Simulation summary

According to HSE06+D3(BJ), BiSSbSeTe (Cm) (remark: doubtful: it includes the strain energy of another functional's geometry) has an energy of mixing from BiSbSTe2 and BiSbSSe2 in the Cm structure of -5.268 meV/atom.